GGA-PBEsol gives trigonal NbAlHfN₃ in #156 a mean atomic volume of 10.2 Å3/atom.
r²SCAN gives MnNi6 in C2/m (on the lattice of MnFe6) a net magnetization of 1.04 Bohr magnetons per atom.
r²SCAN gives Ti4AlN3 in P63/mmc (+5.4% shear strain between [1-100] and [11-20]) an average nearest-neighbor distance of 2.156 angstrom, a d_min(Al–first shell) of 2.822 angstrom and a longest center-to-vertex distance in the Al coordination polyhedron of 3.051 angstrom.
GGA-PBEsol gives CoTiRhSe4 in Cm a net magnetization of 0.06 Bohr magnetons per atom.
HSE06+D3(BJ) gives monoclinic InAsS in #12 a CBM effective mass of 0.20 m_0.
GGA-PBEsol gives orthorhombic Al₆PdCo₅ in #65 (+1.5% axial strain in the [010] direction) a mean atomic volume of 11.8 Å3/atom.
EAM (force field) predicts that gamma-titanium aluminide in #123 (+0.5% axial strain in the [001] direction) has an energy difference ΔE with respect to the unstrained lattice of 0.165 meV atom⁻¹ and a σ_uniaxial (tensile > 0) of 0.645 GPa.
r²SCAN gives orthorhombic Ni₄In in #71 ((110)-layered antiferromagnetic order) a mean atomic volume of 12.3 Å3/atom.
r²SCAN gives rhombohedral IrCsF₆ in #166 (+1.5% axial strain in the [0001] direction) a mean atomic volume of 18.5 Å3/atom.
GGA-PBEsol predicts that tetragonal Al₂NiIr₂MnZr₂ in #115 has a formation energy from the elements of -0.70 eV per atom.
DFT-LDA gives stannite-type CuMn2InSe4 in I-42m a net magnetization of 0.00 Bohr magnetons per atom.
MACE-MPA-0 (machine-learned potential) predicts that monoclinic NiPtFe₃Cu in #6 has a min. optical phonon freq. at Γ (imag. as negative) of 76.53 1/cm.
ωB97X gives MnPb3O8 in R-3m a largest local spin magnetic moment μ_spin of 3.097 Bohr magnetons.
r²SCAN gives hexagonal CdTlZr₄C₂ in #187 a volumetric mass density of 7.921 g/cm³, an average nearest-neighbor distance of 2.525 angstrom, a lattice constant a of 3.358 angstrom, a c-axis length of 15.15 angstrom and a mean bond length between the Tl site and its 6 nearest neighbours of 3.188 angstrom.
SCAN+rVV10 gives rhombohedral ScRbSSe in #160 a CBM effective mass of 0.65 m_0.
vdW-DF2 gives cubic Sn₄Ni₅Cu₃Zr₄ in #215 a DOS near E_F (about ±0.4 eV) of 0.397 states/eV per atom.